At the EAM (force field) level, FePt3Ni3 in R3m shows a G_Hill of 55.70 GPa, a polycrystalline Young's modulus (Hill) of 151.8 GPa, a C11 of 280.8 GPa, a C12 of 154.4 GPa, a C13 of 127.2 GPa and a C33 of 279.3 GPa. According to DFT (r2SCAN), Ta6FeP2 in P-62m has a C33 of 342.4 GPa, a C44 of 105.8 GPa, a Hill-averaged Poisson ratio of 0.307, a speed of sound (longitudinal, polycrystalline) of 5.113 km s⁻¹, a vt (polycrystal) of 2.696 km s⁻¹ and an elastic Debye temperature θD of 359.2 K. At the rev-vdW-DF2 level, H2MnO2 in C2/m (-3% equibiaxial strain in (001)) shows a first-shell H bond distance (max.) of 0.980 Å and a strain component in the direction normal to (001) of 2.332 %. At the hybrid DFT (HSE06) level, Fe3Pt2Pd in P4/mmm (spins parallel) shows a net magnetization of 1.81 μB/atom.